| Compound | Method | Remark | Base-10 logarithm of the forward reaction rate constant in s⁻¹ at 200 °C | Base-10 logarithm of the forward reaction rate constant in s⁻¹ at 300 °C | Base-10 logarithm of the forward reaction rate constant in s⁻¹ at 400 °C | log10(k<sub>rev</sub>/s⁻¹) at 300 °C |
|---|---|---|---|---|---|---|
| c-[CCCHCHCH]* → CCHCHCHC* on Ru(10-11) | harmonic transition-state theory on RPBE//rev-vdW-DF2 | no saddle, as the path falls straight to the products | 9.5 | 10.3 | 10.9 | 1.2 |